First-principles data

HSE06 hybrid DFT predicts that a Ni substitutional in diamond cubic Si (Fd-3m) (charge -2, spin 1, about C3v symmetry, nucleus: Si with 1 Ni at 2.26 Å and 3 Si at 2.35 to 2.37 Å, 2.26 Å from the atom with the most spin, mean of 3 alike) has an integrated spin magnetization in the atom's Voronoi volume of 0.121 electrons, a l = 0 projected spin population in the atom's PAW sphere of 0.015 electrons, a site-projected net spin of p character (PAW sphere) of 0.028 electrons and a d-orbital spin population in the atom's PAW sphere of 0.002 electrons.